Simulation summary

With HSE, we obtain for the (112̄0) face of C₂PSnTa₄ (space group P6̄m2) (d_slab = 8.1 Å) (remark: doubtful: it includes the strain energy of another functional's geometry) a surface energy σ of 2.49 J/m².